[the relaxation of a second structure type (r2SCAN)] β-PdH: theoretical change of the functional's gap to the zinc-blende form = 0.00 eV, change of volume to the zinc-blende form = 7.9 %
[the relaxation of a second structure type (r2SCAN+rVV10)] cubic LiAt (Fm-3m, No. 225): theoretical change of the functional's gap to the zinc-blende form = 0.19 eV, change of volume to the zinc-blende form = 20.4 %
[the relaxation of a second structure type (r2SCAN+rVV10)] rock-salt MgSe (Fm-3m): theoretical change of the functional's gap to the zinc-blende form = 0.84 eV, change of volume to the zinc-blende form = 28.3 %
[the relaxation of a second structure type (r2SCAN+rVV10)] NaCl-type SnSb: theoretical change of the functional's gap to the zinc-blende form = 0.00 eV, change of volume to the zinc-blende form = 37.7 %